Task: estimate the DFT (r2SCAN) result for CaRhSn (#129).
Answer: unscreened Drude ħω_p 3.58 eV, minimum unscreened plasma energy over polarizations 3.29 eV, energy of the lowest-lying plasmon 12.23 eV, plasmonic FOM (−Re ε/Im ε) at 633 nm 0.04, solar absorptance αs (opaque) 49 % and fraction of daylight transmitted by a 10-nm-thick film 32 %

Q: What does DFT (r2SCAN) give for Mo2RhB2 (#71)?
A: The reflectance at a wavelength of 450 nm is 57 %, the reflectance at a wavelength of 550 nm is 60 %, the reflectance at a wavelength of 633 nm is 61 % and the reflectance at a wavelength of 650 nm is 61 %.

Q: What does r2SCAN+rVV10 give for CsLa2CuSe3S (#63)?
A: The n(Cs 5p) per atom summed over filled states is 6.0, the DOS-weighted average of E − E_VBM over occupied Cs 5p states is -8.05 eV, the n(La 5d) per atom summed over filled states is 1.8, the n(La 4f) per atom summed over filled states is 0.2, the DOS-weighted average of E − E_VBM over occupied La 4f states is -1.47 eV and the n(Cu 3d) per atom summed over filled states is 9.8.

Task: estimate the r2SCAN shifted to the HSE06 gap result for RbBeInF6 (P21/m).
Answer: long-wavelength refractive index 1.48, high-frequency dielectric constant 2.18, index of refraction at 589 nm 1.48, Δn (long-wavelength limit) 0.014, 589 nm birefringence 0.014 and Abbe value 97

Task: estimate the DFT (r2SCAN) result for SrFeCoSi2 (#119).
Answer: Js 0.086 T and spin polarization at the Fermi level -27 %

Task: estimate the DFT (r2SCAN) result for ScCu3Si2 (#71).
Answer: mean atomic volume 14.1 Å³ per atom

Q: What does r2SCAN+rVV10 give for K2NaPuBr6 (P21/c)?
A: The me* is 46.00 mₑ.

Q: What does DFT (r2SCAN) give for La6NiAl2 (#189)?
A: The average net Bader charge per La atom is 0.74 e, the average net Bader charge per Ni atom is -1.62 e and the average net Bader charge per Al atom is -1.43 e.